With optB88-vdW, we obtain for Bh CoPt (P-6m2) an electronic DOS in a window of about ±0.2 eV centered on the Fermi energy of 1.011 states/eV per atom, a mean carrier speed at the Fermi energy of 3.657 10⁵ m/s, a degree of spin polarisation around E_F of -63.76 % and a largest atomic spin magnetic moment of 1.844 μ_B. In experiments on CoPt (CuAuI type, P4/mmm), the ordered moment is 1.6 μB (for Co, atomically ordered).